Computed values

MoReS2Te2 (Imm2), neutral Te-on-S antisite (next to 2 Mo and 1 Re), 24-atom cell
functional: DFT (r2SCAN)
density of states within about 0.4 eV of the Fermi energy: 0.417 states/eV per atom